According to r2SCAN+rVV10, Eu₂Bi₂Te₂S₃ in P3̄m1 has an E_form of -1.28 eV/atom.
At the HSE06 hybrid DFT level, RbSbSe₂ in P1̄ shows a calculated bandgap energy of 2.18 eV.